First-principles data

| Compound | Case | Method | Remark | Result |
|---|---|---|---|---|
| (001)-oriented anatase TiO₂/SiO₂ superlattice | 5 and 1 cation planes in turn, stress-free, space group I-4m2, the ideal anatase cell's axes a ≤ b | r²SCAN+rVV10 | not checked against measurements; functionals give different space groups | unit cell parameter a 3.708 Å; b 3.708 Å; cell length c 9.533 Å; unit-cell volume per formula unit (V/Z) 32.77 Å^3 |
| zinc-blende-type GaN alloyed with Cr at a cation fraction of 25% | stress-free, one quasi-random Ga36Cr12N48 cell | DFT-LDA | not checked against measurements | a lattice parameter 4.441 Å |